Calculated properties

crystal  case  functional  remark  ΔE_rxn per atom removed (overall reaction) [eV]
α-AlF3(01-12) + 1 AlF3  reaction Al* + 3 F* + 2 CH4(g) → AlF(CH3)2(g) + 2 HF(g) at the added Al atom (originally bonded to 5 F), 1.92 nm² cell  RPBE//r²SCAN+rVV10  r2SCAN+rVV10 missed its lab check on which materials etch  5.36